## InGaZnO$_{4}$ in the amorphous phase, In atom (bonded to 5 O; 2.50 Å from the defect) at interstitial H (charge +1; as a hydroxyl; nearest metals In at 2.5 Å, Ga at 2.5 Å, Zn at 2.5 Å, In at 2.5 Å and In at 3.0 Å)
r2SCAN results
remark: not checked against measurements; a learned potential made the glass; without the cell's charged background, about 0.2 eV higher per unit of positive charge; with the core hole its sign may differ
initial-state In 1s binding-energy shift (relative to its element's mean in the defect-free film): 0.51 eV
initial-state In 1s binding-energy shift (relative to the same atom without the defect): 0.58 eV